Simulation summary

Task: estimate the LAK on r2SCAN geometries result for a metal with a share of the trapped electrons at an O vacancy holding one H (charge -1; with two electrons trapped on metals) in InGaZnO4 quenched into the amorphous state at 270 K ps⁻¹ (remark: such values missed their lab check, which had only other elements; a learned potential made the glass; most sites may ionize in a larger cell; some sites aren't minima in HSE06; most sites include a lasting rearrangement of the glass; most sites are probably less stable than at charge +1).
Answer: mean magnitude of the ¹¹⁵In quadrupolar coupling constant C_Q over the 6 sites coordinated by 5 O 264 MHz